DFT results

compound & symmetry & case & method & surface energy [J/m^2] \\
\hline
ThCl4 & I41/a & (001) surface, 12.8 Å film & r²SCAN & 0.3 \\